LaNi3ZnAl (space group P2/m, No. 10) was studied in r²SCAN, where its unscreened Drude plasma energy equals 4.39 eV, its minimum unscreened plasma energy over polarizations equals 4.13 eV, its lowest plasmon energy equals 13.10 eV, its plasmonic quality factor −ε1/ε2 at 633 nm equals 0.36, its solar-weighted absorptance of an optically thick sample equals 36 % and its VLT (10 nm film) equals 28 %.
Within r²SCAN, TiNiC (space group P-62m) is found to have an unscreened Drude plasma energy of 1.76 eV, a minimum unscreened plasma energy over polarizations of 1.48 eV, a lowest plasmon energy of 16.03 eV, a solar-weighted absorptance of an optically thick sample of 48 %, a VLT (10 nm film) of 28 % and an energy width ΔE of the hyperbolic window of 0.00 eV.
AgGaAl (space group C2/m, No. 12) was studied in r²SCAN, where its unscreened Drude plasma energy equals 6.94 eV, its minimum unscreened plasma energy over polarizations equals 5.95 eV, its lowest plasmon energy equals 13.15 eV, its plasmonic quality factor −ε1/ε2 at 633 nm equals 0.57, its solar-weighted absorptance of an optically thick sample equals 24 % and its VLT (10 nm film) equals 11 %.
Mg8Pt2In (space group C2/m, No. 12) was studied in r²SCAN, where its unscreened Drude plasma energy equals 5.09 eV, its minimum unscreened plasma energy over polarizations equals 4.47 eV, its lowest plasmon energy equals 10.36 eV, its plasmonic quality factor −ε1/ε2 at 633 nm equals 1.2, its solar-weighted absorptance of an optically thick sample equals 22 % and its VLT (10 nm film) equals 23 %.
Sc4Mg5Ag2 (space group P2/m, No. 10) was studied in r²SCAN, where its unscreened Drude plasma energy equals 3.27 eV, its minimum unscreened plasma energy over polarizations equals 2.72 eV, its lowest plasmon energy equals 11.33 eV, its plasmonic quality factor −ε1/ε2 at 633 nm equals 0.60, its solar-weighted absorptance of an optically thick sample equals 34 % and its VLT (10 nm film) equals 33 %.
Ti4C2O (space group C2/m, No. 12) was studied in r²SCAN, where its unscreened Drude plasma energy equals 3.04 eV, its minimum unscreened plasma energy over polarizations equals 2.35 eV, its lowest plasmon energy equals 14.67 eV, its solar-weighted absorptance of an optically thick sample equals 49 %, its VLT (10 nm film) equals 31 % and its energy width ΔE of the hyperbolic window equals 0.00 eV.
Within r²SCAN, Hf2PdCu3Al2 (space group P-4m2, No. 115) is found to have an unscreened Drude plasma energy of 4.34 eV, a lowest plasmon energy of 15.87 eV, a plasmonic quality factor −ε1/ε2 at 633 nm of 0.11, a solar-weighted absorptance of an optically thick sample of 47 %, a VLT (10 nm film) of 34 % and an energy width ΔE of the hyperbolic window of 0.00 eV.
Within r2SCAN+rVV10, Ba4InP4 (space group P4_2/nmc, No. 137) is found to have an unscreened Drude plasma energy of 1.63 eV, a minimum unscreened plasma energy over polarizations of 1.55 eV, a lowest plasmon energy of 10.27 eV, a solar-weighted absorptance of an optically thick sample of 75 %, a VLT (10 nm film) of 63 % and an energy width ΔE of the hyperbolic window of 0.00 eV.
Within r2SCAN+rVV10, Cu2SiTe4 (space group I-42m, No. 121) is found to have an unscreened Drude plasma energy of 3.32 eV, a minimum unscreened plasma energy over polarizations of 3.07 eV, a lowest plasmon energy of 16.13 eV, a solar-weighted absorptance of an optically thick sample of 56 %, a VLT (10 nm film) of 72 % and an energy width ΔE of the hyperbolic window of 0.00 eV.
Chevrel-phase NdMo6S8 was studied in r²SCAN, where its unscreened Drude plasma energy equals 1.43 eV, its minimum unscreened plasma energy over polarizations equals 1.02 eV, its lowest plasmon energy equals 20.43 eV, its solar-weighted absorptance of an optically thick sample equals 61 %, its VLT (10 nm film) equals 27 % and its energy width ΔE of the hyperbolic window equals 0.00 eV.
Within r²SCAN, YRhAgIn (space group F-43m, No. 216) is found to have an unscreened Drude plasma energy of 5.33 eV, a lowest plasmon energy of 12.02 eV, a plasmonic quality factor −ε1/ε2 at 633 nm of 0.33, a solar-weighted absorptance of an optically thick sample of 39 %, a VLT (10 nm film) of 39 % and an average imaginary part of the interband relative permittivity (800–2500 nm) of 31.
Mo5Pt4 (space group I4/mmm, No. 139) was studied in r²SCAN, where its unscreened Drude plasma energy equals 4.31 eV, its minimum unscreened plasma energy over polarizations equals 4.21 eV, its lowest plasmon energy equals 13.09 eV, its plasmonic quality factor −ε1/ε2 at 633 nm equals 0.20, its solar-weighted absorptance of an optically thick sample equals 30 % and its VLT (10 nm film) equals 13 %.
La2Ag2Zn3 (space group C2/m, No. 12) was studied in r²SCAN, where its unscreened Drude plasma energy equals 3.68 eV, its minimum unscreened plasma energy over polarizations equals 3.41 eV, its lowest plasmon energy equals 11.14 eV, its plasmonic quality factor −ε1/ε2 at 633 nm equals 0.68, its solar-weighted absorptance of an optically thick sample equals 33 % and its VLT (10 nm film) equals 29 %.
Within r²SCAN, Zr5MoZn4 (space group P4/mmm, No. 123) is found to have an unscreened Drude plasma energy of 3.06 eV, a minimum unscreened plasma energy over polarizations of 2.12 eV, a lowest plasmon energy of 15.51 eV, a solar-weighted absorptance of an optically thick sample of 44 %, a VLT (10 nm film) of 21 % and an energy width ΔE of the hyperbolic window of 0.00 eV.
ZrFeRh4Zn2 (space group P4/mmm, No. 123) was studied in r²SCAN, where its unscreened Drude plasma energy equals 3.36 eV, its minimum unscreened plasma energy over polarizations equals 2.95 eV, its lowest plasmon energy equals 13.84 eV, its solar-weighted absorptance of an optically thick sample equals 44 %, its VLT (10 nm film) equals 18 % and its energy width ΔE of the hyperbolic window equals 0.00 eV.
Within r²SCAN, BaSrPd2As4 (space group Amm2, No. 38) is found to have an unscreened Drude plasma energy of 4.06 eV, a minimum unscreened plasma energy over polarizations of 2.23 eV, a lowest plasmon energy of 12.13 eV, a plasmonic quality factor −ε1/ε2 at 633 nm of 0.32, a solar-weighted absorptance of an optically thick sample of 45 % and a VLT (10 nm film) of 48 %.
Within r²SCAN, Mg3PtAg2 (space group P-3m1) is found to have an unscreened Drude plasma energy of 7.24 eV, a minimum unscreened plasma energy over polarizations of 7.12 eV, a plasmonic quality factor −ε1/ε2 at 633 nm of 1.2, a solar-weighted absorptance of an optically thick sample of 19 %, a VLT (10 nm film) of 32 % and an energy width ΔE of the hyperbolic window of 0.00 eV.
Within r²SCAN, LaCu3Au2 (space group P6/mmm, No. 191) is found to have an unscreened Drude plasma energy of 5.39 eV, a minimum unscreened plasma energy over polarizations of 4.59 eV, a lowest plasmon energy of 8.77 eV, a plasmonic quality factor −ε1/ε2 at 633 nm of 0.49, a solar-weighted absorptance of an optically thick sample of 35 % and a VLT (10 nm film) of 40 %.
BaPd2GaAl2 (space group Cmcm, No. 63) was studied in r²SCAN, where its unscreened Drude plasma energy equals 3.42 eV, its minimum unscreened plasma energy over polarizations equals 3.21 eV, its lowest plasmon energy equals 11.33 eV, its plasmonic quality factor −ε1/ε2 at 633 nm equals 0.10, its solar-weighted absorptance of an optically thick sample equals 43 % and its VLT (10 nm film) equals 27 %.
Within r²SCAN, ZnInGa5 (space group P4/mmm, No. 123) is found to have an unscreened Drude plasma energy of 9.16 eV, a minimum unscreened plasma energy over polarizations of 8.56 eV, a lowest plasmon energy of 13.03 eV, a plasmonic quality factor −ε1/ε2 at 633 nm of 1.8, a solar-weighted absorptance of an optically thick sample of 13 % and a VLT (10 nm film) of 10 %.
Pd2AuAl2 (space group P4/mbm, No. 127) was studied in r²SCAN, where its unscreened Drude plasma energy equals 5.33 eV, its minimum unscreened plasma energy over polarizations equals 4.87 eV, its lowest plasmon energy equals 12.10 eV, its solar-weighted absorptance of an optically thick sample equals 41 %, its VLT (10 nm film) equals 31 % and its energy width ΔE of the hyperbolic window equals 0.00 eV.
Ca4Cu3In (space group Pmm2) was studied in r²SCAN, where its unscreened Drude plasma energy equals 3.94 eV, its minimum unscreened plasma energy over polarizations equals 3.06 eV, its lowest plasmon energy equals 10.45 eV, its plasmonic quality factor −ε1/ε2 at 633 nm equals 1.2, its solar-weighted absorptance of an optically thick sample equals 30 % and its VLT (10 nm film) equals 46 %.
Ti3NbN4 (space group Pm-3m) was studied in r²SCAN, where its unscreened Drude plasma energy equals 8.37 eV, its lowest plasmon energy equals 3.03 eV, its spectral width of the transmission window above the plasmon equals 0.00 eV, its plasmonic quality factor −ε1/ε2 at 633 nm equals 4.9, its solar-weighted absorptance of an optically thick sample equals 18 % and its VLT (10 nm film) equals 61 %.
Within r²SCAN, Ta2WCu (space group P4/mmm) is found to have an unscreened Drude plasma energy of 4.73 eV, a minimum unscreened plasma energy over polarizations of 4.51 eV, a lowest plasmon energy of 15.67 eV, a plasmonic quality factor −ε1/ε2 at 633 nm of 0.07, a solar-weighted absorptance of an optically thick sample of 41 % and a VLT (10 nm film) of 21 %.
Within r²SCAN, Y3Pt5Cu2 (space group P4/mbm, No. 127) is found to have an unscreened Drude plasma energy of 3.71 eV, a minimum unscreened plasma energy over polarizations of 2.96 eV, a lowest plasmon energy of 12.63 eV, a plasmonic quality factor −ε1/ε2 at 633 nm of 0.42, a solar-weighted absorptance of an optically thick sample of 37 % and a VLT (10 nm film) of 27 %.
V5TcSi2 (space group P-4m2, No. 115) was studied in r²SCAN, where its unscreened Drude plasma energy equals 1.86 eV, its lowest plasmon energy equals 20.96 eV, its solar-weighted absorptance of an optically thick sample equals 37 %, its VLT (10 nm film) equals 13 %, its energy width ΔE of the hyperbolic window equals 0.00 eV and its average imaginary part of the interband relative permittivity (800–2500 nm) equals 58.
Within r²SCAN, Sc3Ga (space group Immm, No. 71) is found to have an unscreened Drude plasma energy of 3.26 eV, a minimum unscreened plasma energy over polarizations of 2.87 eV, a lowest plasmon energy of 13.68 eV, a solar-weighted absorptance of an optically thick sample of 45 %, a VLT (10 nm film) of 25 % and an energy width ΔE of the hyperbolic window of 0.00 eV.
Ti2Ta3Rh (space group C2/m, No. 12) was studied in r²SCAN, where its unscreened Drude plasma energy equals 3.89 eV, its minimum unscreened plasma energy over polarizations equals 2.72 eV, its lowest plasmon energy equals 20.28 eV, its plasmonic quality factor −ε1/ε2 at 633 nm equals 0.22, its solar-weighted absorptance of an optically thick sample equals 36 % and its VLT (10 nm film) equals 20 %.
MnFe3Al4 (space group P4/mmm, No. 123) was studied in r²SCAN, where its unscreened Drude plasma energy equals 3.00 eV, its minimum unscreened plasma energy over polarizations equals 2.76 eV, its lowest plasmon energy equals 18.01 eV, its solar-weighted absorptance of an optically thick sample equals 44 %, its VLT (10 nm film) equals 25 % and its energy width ΔE of the hyperbolic window equals 0.00 eV.
Within r²SCAN, Ta3SiS6 (space group P63/mcm) is found to have an unscreened Drude plasma energy of 2.67 eV, a minimum unscreened plasma energy over polarizations of 1.36 eV, a lowest plasmon energy of 21.60 eV, a solar-weighted absorptance of an optically thick sample of 64 %, a VLT (10 nm film) of 37 % and an energy width ΔE of the hyperbolic window of 0.00 eV.
Within r²SCAN, Mg3Pt4Al7 (space group C2/m, No. 12) is found to have an unscreened Drude plasma energy of 4.79 eV, a minimum unscreened plasma energy over polarizations of 3.78 eV, a lowest plasmon energy of 17.12 eV, a plasmonic quality factor −ε1/ε2 at 633 nm of 0.70, a solar-weighted absorptance of an optically thick sample of 28 % and a VLT (10 nm film) of 22 %.
Sr3CaNi (space group Pm-3m, No. 221) was studied in r²SCAN, where its unscreened Drude plasma energy equals 3.01 eV, its lowest plasmon energy equals 5.25 eV, its plasmonic quality factor −ε1/ε2 at 633 nm equals 1.0, its solar-weighted absorptance of an optically thick sample equals 35 %, its VLT (10 nm film) equals 47 % and its average imaginary part of the interband relative permittivity (800–2500 nm) equals 29.